Computed values

| crystal | system | method | remark | result |
|---|---|---|---|---|
| surface dissociation step SiFI₃* + * → SiFI₂* + I* on Co/Si-terminated CoSi(100) | - | optB88-vdW//rev-vdW-DF2 | the same calculation in rev-vdW-DF2 missed its lab check; the barrier may be too low, as DFT didn't follow the whole path | activation barrier from the adsorbed reactant 0.11 eV; energy of the transition state relative to the gas-phase reactant -2.74 eV |
| gaseous IrI⁻ | anion of: iridium monoiodide | ωB97M-V//ωB97X-D3(BJ) | a ground state's spin is unsure | ground-state spin multiplicity 4 |